Simulation summary

## Ti₃VC₂N₂ in R-3m, no. 166
DFT-LDA results
remark: doubtful: it includes the strain energy of another functional's geometry
E_f: -1.51 eV/atom

## AgIn2S3I in Cm
MACE-MPA-0+D3(BJ) (machine-learned potential) results
incompressibility: 31 GPa

## Al2NP in Pmc21
GGA-PBEsol results
remark: doubtful
orientationally averaged electronic relative permittivity εr,∞: 7.850
isotropically averaged refractive index n(λ → ∞): 2.802

## MgY2ScP in P4/mmm
SevenNet-0 (machine-learned potential) results
G_Hill: 22.56 GPa
Hill-averaged Young's modulus: 59.64 GPa
C11: 137.1 GPa
C12: 23.29 GPa
C13: 16.21 GPa
C33: 118.2 GPa